When a threefold-coordinated Ge with two Si and one Ge neighbours and an unpaired dangling bond, near SiO₂ on relaxed Si₀.₇₅Ge₀.₂₅(001) (0.9 Å into the Si0.75Ge0.25 from interface 1, total charge +1, reaction: Ge-H + H in a bond of the channel → bare Ge + H2) is calculated with HSE06 (remark: one path at one site in one model; this method missed its lab check), the reactant-state energy relative to the separated neutral dangling bond, H₂ gas molecule and hole at the top of the Si₀.₇₅Ge₀.₂₅ valence band is -0.51 eV, the saddle-point energy referenced to the lone neutral dangling bond, a free H₂ molecule and a hole at the Si₀.₇₅Ge₀.₂₅ VBM is 0.60 eV and the energy of the final configuration relative to an isolated uncharged dangling bond, H₂ in vacuum and a hole at the valence-band maximum of Si₀.₇₅Ge₀.₂₅ is 0.18 eV. We ran r2SCAN on a dangling bond on a Si atom with two Si-Ge bonds and one Si-O bond near the interface of a HfO₂/SiO₂ gate stack on Si₀.₇₅Ge₀.₂₅(001) pseudomorphically strained to Si (0.4 Å into the Si0.75Ge0.25 from interface 4, the lower (001) face of Si0.75Ge0.25 against SiO2, total charge +1, reaction: Si-H + H on an anion → bare Si + H2) (remark: one path at one site in one model; the reactants have a lower arrangement; the same calculation in HSE06 missed its lab check) and found that its reactant-state energy relative to the separated neutral dangling bond, H₂ gas molecule and hole at the top of the Si₀.₇₅Ge₀.₂₅ valence band is -0.04 eV.